* SmPd2Ga2 (space group I4/mmm), -2.4% uniaxial strain along [100], other dimensions held: PBE net spin moment 1.20 μB per atom
* hexagonal PtNi3 (space group P-6m2, #187), in the Ni3Fe lattice: PBE net spin moment 0.52 μB per atom [lab value: unstrained Ni0.75Pt0.25 (alloy): saturation moment per atom 0.44 μB]
* tetragonal MnBaSO2 (space group P4/mmm, #123), in the SrMnSO2 lattice: PBE net spin moment 0.00 μB per atom
* tetragonal NiCoC2 (space group P4/mmm, #123): LDA net spin moment 0.20 μB per atom
* trigonal V3S4Se2 (space group P-3m1, #164), in the Sn3S4Se2 lattice: PBE+D3(BJ) net spin moment 0.37 μB per atom
* T-phase bismuth iron oxide, +1% (001) biaxial strain: rev-vdW-DF2 net spin moment 0.00 μB per atom [lab value: BiFeO3 (perovskite): saturation moment per atom 0.01 μB (in a saturating field, 5 K, weak ferromagnetism of canted antiferromagnet, epitaxial film, SQUID magnetometry)]
* trigonal NiPtCu2 (space group P3m1, #156): PBE net spin moment 0.13 μB per atom
* trigonal Mn2AgLi3F12 (space group P-3, #147): r2SCAN net spin moment 0.33 μB per atom
* orthorhombic VBiN2F2 (space group Cmmm, #65): LDA net spin moment 0.16 μB per atom
* PdCo2GeSi2 (space group P4mm), at 4 GPa: r2SCAN net spin moment 0.19 μB per atom
* orthorhombic TiCdH3F3 (space group Pmmm, #47), -1.2% [010] uniaxial strain: revPBE net spin moment 0.05 μB per atom
* cubic strontium nickel molybdate, external pressure of 4.5 GPa: PBEsol+U net spin moment 0.20 μB per atom